Calculated properties

crystal  symmetry  theory  shear modulus of elasticity [GPa]  modulus of elasticity [GPa]
Co10Fe2K3As36  #1  r²SCAN  97  229